DFT results

Q: What does r2SCAN+rVV10 give for a free-standing (100) film of 5 cation layers cut from monoclinic (P21/c) HfO2 (bare) (remark: not checked against measurements)?
A: The in-plane surface stress τ in the direction of the 5.18 Å cell vector (positive in tension) is 1.95 N/m, the surface stress σ_s perpendicular to the 5.18 Å cell vector (negative if compressive) is 1.83 N/m and the absolute off-diagonal component of the surface stress tensor, with one axis along the 5.18 Å cell edge is 2.76 N/m.

Task: estimate the r2SCAN+rVV10 result for a substrate-free Hf0.5Zr0.5O2 film 8 cation layers thick, cut parallel to the (100) plane of the tetragonal P42/nmc crystal (3.6 x 3.6 x 5.2 Å reference cell for hkl, interleaved Hf and Zr planes, top and bottom surfaces each with 1 H2O adsorbed per 37 Å² cell) (remark: not checked against measurements; it may have no barrier to the lower form; only metastable).
Answer: in-plane surface stress τ in the direction of the 5.18 Å cell vector (positive in tension) 0.71 N/m, surface stress σ_s perpendicular to the 5.18 Å cell vector (negative if compressive) 1.58 N/m and absolute off-diagonal component of the surface stress tensor, with one axis along the 5.18 Å cell edge 0.52 N/m